Calculated properties

formula & symmetry & system & functional & result \\
\hline
tetragonal ScTiHf$_{2}$Pd$_{12}$ & I4/mmm & uniaxial ε_[100] = -1.5%, ε$_{⊥}$ = 0 & SevenNet-0 (machine-learned potential) & strain energy 2.594 meV per atom; tension-positive uniaxial stress -3.582 GPa \\
trigonal YSc$_{4}$GaN$_{6}$ & P3m1 & at the lattice parameters of YSc$_{4}$InN$_{6}$ & PBEsol & computed direct band gap 1.099 eV \\
tetragonal SrMgCr$_{2}$O$_{8}$ & I-4m2 & - & LAK & formation energy from the elements -2.26 eV atom⁻¹ \\
CdZnSSe & R3m & +2.25% shear strain between [1-100] and [0001] & PBEsol & hole effective mass (harmonic mean over directions) 0.276 m_e; strain energy 0.639 meV per atom; tangential stress 0.392 GPa \\